Calculated properties

gas-phase reaction Hf(CH3O)3Cp + Si(OH)(NH2)3 → Hf(OSi(NH2)3)(CH3O)3 + CpH, second reactant: a molecular model of a silanol on nitride; surface modeled: silicon nitride
functional: ωB97M-V//ωB97X-D3(BJ)
remark: not checked against measurements; the new group bends back onto the metal, which a surface may not allow
Gibbs energy of reaction at 100 °C and 1 bar: -17.9 kJ/mol
Gibbs energy of reaction at 200 °C and 1 bar: -16.2 kJ/mol
Gibbs energy of reaction at 300 °C and 1 bar: -14.3 kJ/mol
Gibbs energy of reaction at 400 °C and 1 bar: -12.2 kJ/mol

otherwise H-covered Ge(110), reaction SnH3* + H* → SnH2* + H2(g) (elimination from an adsorbed fragment; the group's H leaves with the other site's H) at two bonded surface atoms (Ge-SnH3 and Ge-H), 1.36 nm² cell
functional: r2SCAN+rVV10
H-H distance at the transition state (a bond that the reaction forms): 0.83 Å
Sn-H distance at the transition state (a bond that the reaction breaks): 2.23 Å
Ge-H distance at the transition state (a bond that the reaction breaks): 2.14 Å
lower bound on the transition state's imaginary frequency: 108 cm-1

uncoated RuAl(110) substrate, ordered monolayer of the thiol C2H6S (R-SH → RS* + ½ H2, R = ethyl), 5.32 molecules per nm², 2 per cell
functional: BEEF-vdW on rev-vdW-DF2 geometries
remark: not checked against measurements; r2SCAN+rVV10's magnetism here may be an artefact
reaction energy per molecule (from the uncoated surface and the gas, negative if favourable): -1.70 eV
work function of the uncoated surface: 4.91 eV

ZB gallium arsenide, substitutional Mn impurity at the Ga site (Mn(Ga)), charge -1, spin 5/2, about Td symmetry, nucleus: Ga with 4 As at 2.42 to 2.47 Å, 4.02 Å from the atom with the most spin, mean of 12 alike
functional: DFT-HSE06
net spin on the atom (in its Voronoi cell): 0.011 electrons
net s spin on the atom (in its PAW sphere): 0.004 electrons
net p spin on the atom (in its PAW sphere): 0.005 electrons
net d spin on the atom (in its PAW sphere): 0.001 electrons

cubic AuAl2 (purple plague) [Fm-3m, no. 225], substitutional La impurity at the Au site (La(Au)), rich limits set by the pure elements or spontaneous vacancies, ignoring other compounds
functional: RPBE on r2SCAN geometries
remark: not checked against measurements
solution energy (Au-rich, La from bulk La): 3.39 eV
solution energy (Al-rich, La from bulk La): 2.14 eV

pre-reaction complex of the gas-phase protolysis MoBr4 + (CH3)2NNH2 → Mo(CH3N(CH3)NH)Br3 + HBr, triplet
functional: ωB97X-D3(BJ)
entropy at 298 K and 1 bar relative to the separated reactants: -178.0 J/(mol K)
total Hirshfeld charge on the first reactant's atoms: -0.47 e
net spin population on the first reactant's atoms: 1.96

InGaZnO4 [P2/m], Al on Ga's site next to a vacancy of Zn, with its cations ordered, net spin 1 μB at charge +1 and 0 μB at charge 0
functional: DFT-r2SCAN
remark: one charge is never the lowest (negative U); the spin is unsure
mass-weighted displacement ΔQ between the charge states (+1/0): 3.47 amu^½ Å
largest displacement of an atom between the charge states (+1/0): 0.32 Å

RuCl2(CO)3(a) → RuCl2(CO)2(a) + CO(a) on silicon-precovered ruthenium (0001) at 11.8 Si nm⁻², 1.02 nm² cell
functional: rev-vdW-DF2
remark: this method missed its lab check on clean surfaces' barriers; the surface itself rearranges; an adsorbed state may be short-lived; it may split as it lands; the layer has a lower arrangement that the search missed; the barrier may be too high, as the path starts above the reactants' lowest state; the layer rearranges into a lower form than its reference
activation barrier from the adsorbed reactant: 1.08 eV

cubic MgO (magnesium oxide) [Fm-3m, no. 225], Al–Ti complex (Al(Mg)–Ti(Mg)), charge 0, spin 3/2, about C2v symmetry, nucleus: O with 1 Al at 1.99 Å and 5 Mg at 2.09 to 2.22 Å, 4.63 Å from the atom with the most spin, mean of 2 alike
functional: DFT-HSE06
principal ¹⁷O hyperfine value (smallest in size): -2.70 MHz
principal ¹⁷O hyperfine value (middle in size): -2.73 MHz
principal ¹⁷O hyperfine value (largest in size): -3.09 MHz
core-polarization part of the isotropic ¹⁷O hyperfine coupling: -0.04 MHz

CH2CH2I on Ir(111) with 2.9 preadsorbed PF3 per nm², 1.03 nm² cell
functional: r2SCAN+rVV10//rev-vdW-DF2
remark: the same calculation in rev-vdW-DF2 missed its lab check on clean surfaces
formation energy (against CH4(g), HI(g) and H2(g)): 0.48 eV
change in adsorption energy from the clean surface (positive if weaker): 0.14 eV

phosphosilicate glass (P/Si molar ratio 0.125, simulated as Si32P4O74), reaction P=O + HCl → P(Cl)-OH of one molecule with one P=O bond, at one 1.45 Å bond picked for a low transition state, with the attacked P bonded to 4 O, and the double bond's O to 1 P
functional: transition-state theory on r2SCAN+rVV10
remark: not checked against measurements; the glass is a bond-switching model; the highest of 2 saddles; no tunnelling or back reaction
log10 of the prefactor in s⁻¹ (including the zero-point term, 900 °C): 11.8

Bi_4 cluster on monolayer MoTe2, unreacted with the surface
functional: DFT-PBEsol
remark: the same calculation in r2SCAN+rVV10 missed its lab check
energy of the heaped or upright form less the flat-lying form: -1.64 eV

single nickel atom on the (110) face of rhodium
functional: transition-state theory on RPBE with PBEsol's prefactor
remark: the same calculation in r2SCAN+rVV10 missed its lab check on barriers
rate per path of hopping in the easiest direction (25 °C): 46000 s⁻¹
rate per path of hopping in the easiest direction (100 °C): 1.6e+06 s⁻¹
rate per path of hopping in the easiest direction (250 °C): 9e+07 s⁻¹
rate per path of hopping in the easiest direction (400 °C): 8.4e+08 s⁻¹

amorphous In-Ga-Zn-O (In:Ga:Zn = 1:4:1), Ga atom (bonded to 5 O; 3.87 Å from the defect) at interstitial H (charge -1; as a hydroxyl; nearest metals Ga at 2.4 Å, Zn at 2.5 Å, Ga at 2.8 Å, In at 2.8 Å and Zn at 3.0 Å)
functional: HSE06 on r2SCAN geometries
remark: such values missed their lab check; a learned potential made the glass; metals trap two of the electrons, and in HSE06 such forms are almost never as stable as charge +1
quadrupole coupling C_Q of ⁷¹Ga: -7.8 MHz

In-N bond breaking by F⁻(aq) in InN modeled as an InCl2(H2O)-NHIn(OH)2(H2O) cluster, 3 further explicit waters, etchant at 1 mol/L, a path on which the metal first binds the new group
functional: ωB97M-V/SMD//B3LYP-D4
remark: this method missed its lab check; the metal has fewer neighbors than in many solids, so may react far more easily than its film; the metal may hold too few waters; ωB97M-V's barriers on metals are below measured ones; forms with a further bridge, which can be much lower, were left out
Gibbs energy barrier at 25 °C (largest rise from the reactants or any minimum reached first): 70.5 kJ/mol
log10 of the Eyring rate per bond in s⁻¹ (25 °C, 1 mol/L of etchant): 0.4

In-Zn-O in the amorphous phase (In:Zn at. ratio 1:2), Zn atom (neighbours O at 1.89, 1.96, 1.99 and 2.00 Å; nearest metal Zn at 2.92 Å; 2.22 Å from the defect) at an O vacancy (charge +2; the missing O was bonded to 2 In and 2 Zn; nearest metals Zn at 2.2 Å, In at 2.5 Å, In at 2.6 Å, Zn at 2.7 Å and Zn at 3.1 Å)
functional: r2SCAN ΔSCF
remark: not checked against measurements; a learned potential made the glass; without the cell's charged background, about 0.2 eV higher per unit of positive charge
core-level Zn 2p binding-energy shift (relative to its element's mean in the defect-free film): 0.09 eV

interphase-boundary diffusion of H along the coincidence-matched Cu(111)/Ti(0001) interface, matched at 4:3 surface cells, rotated by 30°, Ti strained by -0.6% and -0.6%
functional: RPBE
remark: the same calculation in r2SCAN missed its lab check; an idealized interface; the defect probably lies lower away from the interface
activation energy including any defect formation (along [-101]): 0.35 eV
activation energy including any defect formation (along [1-21]): 0.35 eV
activation energy in the easiest direction minus the bulk's: 0.04 eV
activation energy in the easiest direction minus the bulk's, plus the segregation energy: -0.69 eV

amorphous In-Ga-Zn oxide (In:Ga:Zn = 1:1:2), O atom (neighbours Ga at 1.82 Å (which has 3 O), Zn at 1.96 Å (4 O), In at 2.02 Å (4 O); 2.8 Å from the defect) at an O vacancy with one H 2.2 Å away (charge 0; as H on metal; the missing O was bonded to 2 Ga and 1 Zn; the metals nearest to the vacant site are Ga at 1.9 Å, Zn at 2.5 Å, Ga at 2.7 Å, Zn at 3.1 Å and Zn at 3.2 Å)
functional: HSE06 on r2SCAN geometries
remark: not checked against measurements; a learned potential made the glass; this form is never the stable one in HSE06
isotropic ¹⁷O hyperfine coupling: -44.3 MHz
principal ¹⁷O hyperfine value (smallest in size): -34.2 MHz
principal ¹⁷O hyperfine value (middle in size): -34.8 MHz
principal ¹⁷O hyperfine value (largest in size): -63.9 MHz

low-cristobalite SiO2(101) (single-silanol coverage: 4.9 nm⁻²), band of the bend of CH bonded to two C and Ru (mixed with the C-C stretch of CH bonded to two C and Ru; the 4th highest in wavenumber of 6 such; 2 modes per cell) at the reacting site before the step O-Ru(C5H5)(CO)2* + H2O → O-Ru(OH)(CO)2* + CpH (earlier: RuCpEt(CO)2 binds at O-H and loses Et as C2H6), 1.6 nm² cell
functional: r2SCAN+rVV10
remark: such values missed their lab check in r2SCAN+rVV10
harmonic wavenumber (intensity-weighted mean): 1029 cm-1
harmonic wavenumber with D in place of H: 787 cm-1

In-Ga-O in the amorphous phase (In:Ga at. ratio 1:1), In atom (bonded to 5 O at 2.09 to 2.19 Å), defect-free, quenched sample 7
functional: LAK on r2SCAN geometries
remark: such values missed their lab check, which had only other elements; a learned potential made the glass
quadrupole coupling C_Q of ¹¹⁵In: 236 MHz

zinc-blende BP [F-43m], interstitial Ti, charge +1, 3 unpaired electrons
functional: DFT-r2SCAN
distance from Ti to B (the 4 nearest B): 2.08 Å
stretching force constant between Ti and B (the 4 nearest B): 9.7 eV/Å²
distance from Ti to P (the 6 nearest P): 2.41 Å
stretching force constant between Ti and P (the 6 nearest P): 8.6 eV/Å²

gaseous SiCpH2, name: (cyclopentadienyl)dihydridosilicon
functional: ωB97M-V//ωB97X-D3(BJ)
remark: not checked against measurements
adiabatic electron affinity: 1.68 eV
anion vertical detachment energy: 2.39 eV

cubic Mo3Si (trimolybdenum silicide) [Pm-3n, no. 223], bound Ar–vacancy pair, with the vacancy on the Si site,, Ar next to 12 Mo, including the vacancy's formation, Ar taken from Ar gas, removed Si referred to the pure element
functional: PBEsol on rescaled r2SCAN geometries
remark: not checked against measurements
solution energy (without zero-point energy): 10.31 eV
solution energy (with zero-point energy from r2SCAN): 10.33 eV

interstitial Co in amorphous Al3O3N, charge 0, mean over cells' lowest sites
functional: PBEsol on r2SCAN geometries
remark: not checked against measurements; a learned potential made the glass
solution energy (against bulk Co): 2.81 eV
solution energy (against a free Co atom): -3.01 eV

o-HfO2 (Pca2_1) anion-codoped with N (1.56% of the anion sites) and H (1.56% of the anion sites), stress-free, Hf32O62NH cell, single domain, axis 1 the long one and 3 along the polarization as counted from fluorite
functional: DFT (LDA)
remark: not checked against measurements
elastic constant C44: 93 GPa
elastic constant C55: 101 GPa
elastic constant C66: 140 GPa

m-phase Hf0.5Zr0.5O2 (P21/c) containing magnesium at 6.25% and tungsten at 6.25% of all cations, stress-free, one quasi-random Hf14Zr14Mg2W2O64 cell
functional: DFT-HSE06
remark: not checked against measurements
calculated band gap (counting any defect levels): 4.0 eV

cubic W (tungsten) [Im-3m, no. 229], silver impurity atom on the (110) facet, unreconstructed, with the step along [1-11], on the vicinal (5 4 -1) surface with terraces 11.6 Å wide, one Ag per 8.2 Å of step, relative to Ag in place of a top-layer W atom in the terrace's middle
functional: DFT-PBEsol
remark: not checked against measurements
site energy (in place of a step-edge W atom): -0.50 eV
site energy (in place of a top-layer W atom at the step's foot): 0.88 eV
site energy (attached to the step as an adatom, with the extra W atom at the bulk's energy): -0.86 eV
site energy (as an adatom on the terrace, with the extra W atom at the bulk's energy): -0.43 eV

tetragonal P42/nmc Hf0.5Zr0.5O2 with Tb substituting 18.8% of the cation sites and charge-compensating vacancies on 4.69% of the O sites, stress-free, one quasi-random Hf13Zr13Tb6O61 cell
functional: DFT-r2SCAN
remark: the same calculation in r2SCAN+rVV10 missed its lab check; the tetragonal cell is distorted, and is tetragonal only on average; nearer to cubic than to tetragonal
mean static permittivity (at fixed strain): 31.1
lowest principal static permittivity (at fixed strain): 27.5
middle principal static permittivity (at fixed strain): 29.1
highest principal static permittivity (at fixed strain): 36.8

cubic ZrN (zirconium nitride) [Fm-3m, no. 225], vacancy-mediated Mg diffusion, on Zr's site, paired with a vacancy of Zr
functional: optB86b-vdW on r2SCAN geometries
remark: not checked against measurements; activation energies built on it missed their lab check
migration barrier (in all three dimensions): 4.18 eV
top of the highest hop in which the guest moves (above the lowest guest-vacancy pair): 2.30 eV

O vacancy with 2 added H atoms near the monoclinic HfO2(001)/amorphous SiO2 interface, 5.9 Å into the monoclinic HfO2 from interface 1
functional: HISS
remark: one site in one model; its depth differs with its charge; not checked against measurements
passivation reaction energy (negative if exothermic) exchanging atoms with H2 molecules (Fermi level at mid-gap of monoclinic HfO2): -1.77 eV

baddeleyite-type hafnium oxide, Al–Ti complex (Al(Hf)–Ti(Hf)), charge 0, spin 1/2, about C1 symmetry, nucleus: Ti with 7 O at 1.89 to 2.31 Å, part of the defect, 2.24 Å from the atom with the most spin
functional: r2SCAN on HSE06 geometries
remark: a lower, rearranged state exists
net spin on the atom (in its Voronoi cell): -0.023 electrons

Si(100)-(2×1), with one H on each dimer atom, band of the antisymmetric deformation of CH3 bonded to C (2 modes per cell) at the reacting site after the step Si-H* + Hf(NEtMe)4 → Si-NEtMe* + HfH(NEtMe)3, 1.2 nm² cell
functional: r2SCAN+rVV10
remark: not checked against measurements; the product may have lower forms
infrared intensity (per cell, field normal to the surface): 4.8 km/mol